Calculated properties

r2SCAN+D3(BJ) predicts that the point defect Mn$_\text{Ga}$ in hexagonal gallium telluride (space group P6$_{3}$/mmc, No. 194) (sublattice concentration 1/16) (remark: doubtful: the moment doesn't fit the electron count, so bands are partly filled on this k-mesh) has a theoretical energy separation between the highest filled and lowest empty states of 0.000 eV. evGW@r2SCAN gives the point defect Pb$_\text{Mo}$ in scheelite-type barium molybdate (sublattice concentration 1/4) a theoretical energy separation between the highest filled and lowest empty states of 3.841 eV. PBEsol predicts that the point defect V$_\text{Al}^{0}$ (site 2 of 3) in ordered In$_{1.5}$Al$_{1.5}$N$_{2}$P (space group P1, No. 1) (supercell size: 24 atoms) has a theoretical energy separation between the highest filled and lowest empty states of 0.000 eV. PBEsol predicts that the point defect H$_\text{i}^{0}$ in In$_{6}$GaP$_{4}$As$_{3}$ (space group Cm, No. 8) (supercell size: 28 atoms) (remark: doubtful: it relaxed to a cell whose proportions differ from the given one's by over 8%) has a theoretical energy separation between the highest filled and lowest empty states of 0.000 eV. PBE0 predicts that V substituting for Sn in MgSnN2 (space group Pna21) (1 in 8) has a theoretical energy separation between the highest filled and lowest empty states of 1.930 eV, a total magnetic moment per cell of 1 Bohr magnetons and a maximum site-projected spin moment of 0.828 Bohr magnetons. HSE06 gives S substituting for Cl in a sheet of WO2Cl2 (12.5% S) a theoretical energy separation between the highest filled and lowest empty states of 1.291 eV, a total magnetic moment per cell of 1 Bohr magnetons and a maximum site-projected spin moment of 0.446 Bohr magnetons. LDA predicts that the point defect Se$_\text{As}$ in ordered In$_{0.6}$Al$_{0.4}$As$_{0.2}$Sb$_{0.8}$ (space group I$\bar{4}$m2, No. 119) (sublattice concentration 1/5) has a theoretical energy separation between the highest filled and lowest empty states of 0.000 eV. HSE06 gives the point defect Cl$_\text{Se}$ (4-fold site) in CaY$_{2}$Se$_{4}$ (space group Imma, No. 74) (sublattice concentration 1/32) a theoretical energy separation between the highest filled and lowest empty states of 0.000 eV. r2SCAN gives the point defect Co$_\text{Al}^{0}$ in CoAl$_{2}$TeO$_{8}$ (space group Cmmm, No. 65) (supercell size: 24 atoms) (remark: doubtful) a theoretical energy separation between the highest filled and lowest empty states of 0.274 eV. r2SCAN+rVV10 gives Ca5Ga2N4 (space group P21/c) a theoretical energy separation between the highest filled and lowest empty states of 0.000 eV. HSE06+D3(BJ) predicts that the point defect Te$_\text{P}$ in HgP$_{2}$ (space group P$\bar{3}$m1, No. 164) (sublattice concentration 1/18) has a theoretical energy separation between the highest filled and lowest empty states of 0.000 eV. HSE06 predicts that Ti substituting for Zn (site 3 of 8) in ZnS (space group P3m1) (1 in 24) has a theoretical energy separation between the highest filled and lowest empty states of 1.547 eV, a total magnetic moment per cell of 2 Bohr magnetons and a maximum site-projected spin moment of 1.552 Bohr magnetons.